Calculated properties

r2SCAN meta-GGA gives trigonal Ca₃Cd₂Cu₂As₄ (#164) (-2.25% (112̄0) biaxial strain) an a-axis length of 4.205 Å, a unit-cell parameter c of 14.80 Å, a ρ_calc of 5.558 g cm⁻³, a mean nearest-neighbour distance of 2.650 Å, a shortest center-to-vertex distance in the Cd coordination polyhedron of 2.631 Å and a maximum first-shell bond length around cadmium of 3.101 Å.